Calculated properties

Zn3Cu13 [P-6m2], Li(Zn) center (site 1 of 2), sublattice concentration 1/9
functional: HSEsol
density of states within about 0.4 eV of the Fermi level: 0.218 states/eV per atom

NbMoAs3 [C2/m], Si(As) center (next to 3 Mo and 1 Nb), sublattice concentration 1/18
functional: BEEF-vdW
density of states within about 0.4 eV of the Fermi level: 0.494 states/eV per atom

CuZr2P [Amm2], neutral v(Zr) center (next to 4 Cu and 3 P), 28-atom supercell
functional: PBEsol
density of states within about 0.4 eV of the Fermi level: 0.668 states/eV per atom

Co4Fe [P-6m2], Pd(Co) center (site 1 of 5), 4.17% Pd-doped
functional: r2SCAN
density of states within about 0.4 eV of the Fermi level: 0.882 states/eV per atom
spin polarisation near the Fermi level: -71.07 %
net spin moment of the cell: 55.56 μB
largest spin moment on one atom: 2.706 μB